| Crystal | Space group | Method | Result |
|---|---|---|---|
| AsSCl | P-1, #2 | LDA | theoretical band gap 1.68 eV |
| Nb$_3$TiGe$_2$Sn$_2$ | P3m1, #156 | GGA-PBEsol | elastic constant C33 181.8 GPa; elastic constant C44 126.8 GPa; Poisson's ratio (Hill average) 0.322; longitudinal speed of sound in a polycrystal 5.106 km/s; transverse speed of sound in a polycrystal 2.618 km/s; elastic Debye temperature 326.3 K |